Simulation summary

formula & space group & theory & remark & mixing enthalpy with respect to P6/mmm FeIn and P6/mmm FePb [meV atom⁻¹] \\
\hline
Fe$_{6}$InPb$_{5}$ & Imm2, No. 44 & HISS & doubtful: it includes the strain energy of another functional's geometry & -12.04 \\